Computed values

| formula | symmetry | system | theory | electron deformation potential [eV] |
|---|---|---|---|---|
| Tl2HgSnSe4 | I-42m, no. 121 | - | strained cells' levels (r2SCAN, without spin-orbit coupling) | 1.1 |
| Cu2GaAlS4 | I-4, no. 82 | - | strained cells' levels (r2SCAN, without spin-orbit coupling) | 6.6 |
| Mg3HgS4 | P-43m, no. 215 | - | strained cells' levels (r2SCAN, without spin-orbit coupling) | 2.2 |
| Cu2ZnSiTeSe3 | Cm, no. 8 | - | strained cells' levels (r2SCAN, without spin-orbit coupling) | 5.6 |
| Tl2Cu2ZrTe4 | C222, no. 21 | - | strained cells' levels (r2SCAN, without spin-orbit coupling) | 1.6 |
| Ag2In2SiSe6 | Cc | - | strained cells' levels (r2SCAN, without spin-orbit coupling) | 1.3 |
| AlSiS | R-3m, no. 166 | temperature: 900, bands: hse06, carriers: electrons, doping: 19 | strained cells' levels (r2SCAN, without spin-orbit coupling) | 3.8 |
| BaSr3Bi2O | I4mm, no. 107 | temperature: 600, bands: hse06, carriers: electrons, doping: 19 | strained cells' levels (r2SCAN, without spin-orbit coupling) | 2.8 |
| chalcopyrite CuGaS2 | - | - | strained cells' levels (r2SCAN, without spin-orbit coupling) | 7.0 |
| BiSb3Te6 | Pm | - | strained cells' levels (r2SCAN, without spin-orbit coupling) | 4.1 |
| HgCd3Se4 | P-43m, no. 215 | - | strained cells' levels (r2SCAN, without spin-orbit coupling) | 4.2 |
| γ-Ca2GeO4 | - | - | strained cells' levels (r2SCAN, without spin-orbit coupling) | 1.6 |
| InSb3Se6 | R3m, no. 160 | - | strained cells' levels (r2SCAN, without spin-orbit coupling) | 3.5 |